Computed values

Y2FeRu3 [R-3m, no. 166] | DFT (r2SCAN) | C11 216 GPa | C12 152 GPa | C13 105 GPa | C33 219 GPa | C44 36.8 GPa | C14 5.5 GPa
LiYbPb [P-6m2, no. 187] | DFT (r2SCAN) | C11 89.4 GPa | C12 18.2 GPa | C13 15.0 GPa | C33 74.2 GPa | C44 33.7 GPa
palmierite-type barium phosphate | DFT (r2SCAN) | C11 130 GPa | C12 62.2 GPa | C13 48.4 GPa | C33 146 GPa | C44 39.9 GPa | C14 -10.9 GPa
Ba2Ru2Ge2C [C2/m] | DFT (r2SCAN) | C11 149 GPa | C12 35.6 GPa | C13 33.2 GPa | C22 119 GPa | C23 39.5 GPa | C33 77.2 GPa
La2IrPdSi4 [Amm2, no. 38] | DFT (r2SCAN) | C44 67.7 GPa | C55 64.9 GPa | C66 47.0 GPa
Mg3Ir3Si8 [F-43m, no. 216] | DFT (r2SCAN) | C11 236 GPa | C12 90.0 GPa | C44 53.8 GPa
NaBe2AsH2 [P21/m, no. 11] | DFT (r2SCAN) | C11 27.0 GPa | C12 8.3 GPa | C13 18.7 GPa | C22 129 GPa | C23 8.4 GPa | C33 46.5 GPa
Ca5Zr3F22 [P21212, no. 18] | DFT (r2SCAN) | C11 169 GPa | C12 63.8 GPa | C13 73.1 GPa | C22 147 GPa | C23 66.0 GPa | C33 114 GPa
LiB13C2 [Imma, no. 74] | DFT (r2SCAN) | C44 10.4 GPa | C55 229 GPa | C66 36.6 GPa
MnCrF5 [C2/c] | r2SCAN+U | C11 203 GPa | C12 21.0 GPa | C13 72.0 GPa | C22 156 GPa | C23 50.7 GPa | C33 148 GPa
Y2Sc4Si3O2 [I4/mmm, no. 139] | DFT (r2SCAN) | C11 200 GPa | C12 84.8 GPa | C13 45.3 GPa | C33 190 GPa | C44 60.4 GPa | C66 92.7 GPa
BaSrAg2Se2F2 [P4mm, no. 99] | DFT (r2SCAN) | C11 103 GPa | C12 31.0 GPa | C13 42.9 GPa | C33 66.8 GPa | C44 30.0 GPa | C66 22.6 GPa
Cu2GeTeSe2 [Imm2, no. 44] | DFT (r2SCAN) | C44 40.2 GPa | C55 37.6 GPa | C66 17.5 GPa
Sr2CuP2 [C2/m, no. 12] | DFT (r2SCAN) | C44 41.3 GPa | C55 52.3 GPa | C66 30.2 GPa | C15 -10.3 GPa | C25 2.0 GPa | C35 -1.4 GPa
Hf2MoPd [Fm-3m, no. 225] | DFT (r2SCAN) | C11 288 GPa | C12 112 GPa | C44 70.6 GPa
Ba5Ge2N6 [C2/c, no. 15] | DFT (r2SCAN) | C44 29.8 GPa | C55 31.8 GPa | C66 25.0 GPa | C15 -0.7 GPa | C25 -8.9 GPa | C35 -13.4 GPa
C4H8Cl2CoO2 [C2/c, no. 15] | r2SCAN+rVV10 | C46 5.8 GPa
Y2Cu2O5 [C2/m, no. 12] | DFT (r2SCAN) | C44 133 GPa | C55 47.4 GPa | C66 32.3 GPa | C15 3.3 GPa | C25 21.9 GPa | C35 38.2 GPa
Ca3CoC4 [C2/m] | DFT (r2SCAN) | C44 38.3 GPa | C55 58.3 GPa | C66 22.8 GPa | C15 -42.6 GPa | C25 18.4 GPa | C35 14.2 GPa
RbCrP2Se5S2 [C2, no. 5] | r2SCAN+rVV10 | C11 66.3 GPa | C12 14.9 GPa | C13 12.0 GPa | C22 49.2 GPa | C23 8.0 GPa | C33 28.6 GPa
Sr5Ag2Bi5 [C2/m, no. 12] | r2SCAN+rVV10 | C44 19.6 GPa | C55 21.0 GPa | C66 22.8 GPa | C15 13.6 GPa | C25 -4.1 GPa | C35 6.9 GPa
Rb3V2Br9 [P63/mmc, no. 194] | r2SCAN+U+rVV10 | C11 32.7 GPa | C12 13.5 GPa | C13 7.4 GPa | C33 34.4 GPa | C44 2.9 GPa
Ho6Ni2Sn [Immm] | DFT (r2SCAN) | C44 26.7 GPa | C55 26.3 GPa | C66 27.8 GPa
Ba7Ti(BO3)6 [R-3, no. 148] | DFT (r2SCAN) | C11 99.3 GPa | C12 36.8 GPa | C13 55.2 GPa | C33 136 GPa | C44 29.6 GPa | C14 0.2 GPa
KSCN [Pbcm] | DFT (r2SCAN) | C44 9.0 GPa | C55 7.7 GPa | C66 19.0 GPa
Y5Pd2As [I4/mcm, no. 140] | DFT (r2SCAN) | C11 107 GPa | C12 49.4 GPa | C13 68.8 GPa | C33 72.4 GPa | C44 40.3 GPa | C66 28.5 GPa
MnV2S6 [C2/m, no. 12] | r2SCAN+rVV10 | C46 23.7 GPa
Nb6RhGa [Pm-3] | DFT (r2SCAN) | C11 340 GPa | C12 118 GPa | C44 68.6 GPa
Sc6FeRh5 [Immm] | DFT (r2SCAN) | C11 224 GPa | C12 87.7 GPa | C13 110 GPa | C22 249 GPa | C23 88.0 GPa | C33 223 GPa
SrAu2 [P6/mmm, no. 191] | DFT (r2SCAN) | C11 112 GPa | C12 87.2 GPa | C13 35.1 GPa | C33 56.1 GPa | C44 22.1 GPa
Ca2ZrF8 [I-42m, no. 121] | DFT (r2SCAN) | C11 114 GPa | C12 78.5 GPa | C13 69.3 GPa | C33 169 GPa | C44 26.2 GPa | C66 52.7 GPa
LaNi2Si [R-3m, no. 166] | DFT (r2SCAN) | C11 199 GPa | C12 70.2 GPa | C13 70.4 GPa | C33 163 GPa | C44 10.4 GPa | C14 -11.9 GPa